{"compound": "PbSiP2", "space_group": "I-42d, #122", "system": "using the CdSiP2 cell parameters", "method": "r2SCAN", "remark": "without LO-TO splitting", "highest optical phonon frequency at Γ [cm⁻¹]": 573}
{"compound": "SrCaCd2Sn2", "space_group": "P3m1", "system": "on the lattice of SrCaZn2Sn2", "method": "PET-OMAD-S (machine-learned potential)", "remark": "without LO-TO splitting", "highest optical phonon frequency at Γ [cm⁻¹]": 201}
{"compound": "AuSr2P", "space_group": "Fm-3m, #225", "method": "r2SCAN", "remark": "without LO-TO splitting", "highest optical phonon frequency at Γ [cm⁻¹]": 152}
{"compound": "RuOsCaO6", "space_group": "P312, #149", "method": "PBEsol", "remark": "doubtful: the cells may be in different spin or electronic states, so their differences needn't come from the stated change; without LO-TO splitting", "highest optical phonon frequency at Γ [cm⁻¹]": 635}
{"compound": "Ag8W", "space_group": "I4/mmm, #139", "method": "SevenNet-l3i5 (machine-learned potential)", "remark": "without LO-TO splitting", "highest optical phonon frequency at Γ [cm⁻¹]": 180}
{"compound": "ScLiTe2", "space_group": "P-3m1, #164", "method": "HSE06", "remark": "without LO-TO splitting", "highest optical phonon frequency at Γ [cm⁻¹]": 315}
{"compound": "Mg3BeSe2Te2", "space_group": "Pmm2, #25", "method": "HSE12s", "remark": "without LO-TO splitting", "highest optical phonon frequency at Γ [cm⁻¹]": 467}
{"compound": "Cs2GeP2", "space_group": "Ibam, #72", "method": "HSE06", "remark": "without LO-TO splitting", "highest optical phonon frequency at Γ [cm⁻¹]": 364}
{"compound": "Zn2SiO4", "space_group": "Imma", "method": "HSE06", "remark": "without LO-TO splitting", "highest optical phonon frequency at Γ [cm⁻¹]": 774}
{"compound": "CsCl-type AlPd", "system": "+3.38% [110]/[001] shear strain", "method": "AM05", "remark": "without LO-TO splitting", "highest optical phonon frequency at Γ [cm⁻¹]": 267}
{"compound": "Nb5Mn", "space_group": "Cmmm", "method": "MACE-MPA-0 (machine-learned potential)", "remark": "without LO-TO splitting", "highest optical phonon frequency at Γ [cm⁻¹]": 244}
{"compound": "Zn2Pt", "space_group": "P-3m1, #164", "method": "PBEsol", "remark": "without LO-TO splitting", "highest optical phonon frequency at Γ [cm⁻¹]": 208}